Calculated properties

(112̄0) hexagonal CaHSBr surface (P6₃mc), 6.5-Å-thick slab | GGA-PBEsol | valence band maximum below the vacuum level 5.92 eV
(101̄0) hexagonal Mg₃Ir₂RhIn₃ surface (P6̄2m), 13.2-Å-thick slab | SCAN+rVV10 | workfunction 4.26 eV
tetragonal YSc₅N₆ (P4/mmm), neutral Sc vacancy (site 2 of 3), relative to the pure elements, supercell of 48 atoms | HSE06 (remark: doubtful: it includes the strain energy of another functional's geometry) | formation enthalpy 11.22 eV
ZrPd2Zn2 (P4/mbm) | BEEF-vdW (remark: doubtful) | density of states N(E) averaged over approximately EF ± 0.2 eV 0.633 states/eV per atom